compound, symmetry, system, functional, remark, result
3C-SiC, "F-43m, cubic", "platinum-for-silicon substitution (PtSi), total magnetic moment 1 μB for q = +1 and 2 μB for q = 0", r2SCAN, the spin is unsure; this method missed its lab check, transition level above valence band (+1/0) 0.92 eV; transition level below conduction band (+1/0) 0.80 eV
θ-Al2O3, -, "fluorine-fluorine pair (FO–FO), global-minimum configuration found for each charge state", r2SCAN, the pair may not be bound; not checked against measurements, transition level above valence band (+2/0) 4.51 eV; pressure coefficient of the transition level's height above the valence band (+2/0) 8 meV/GPa; pressure coefficient of the transition level's depth below the conduction band (+2/0) 36 meV/GPa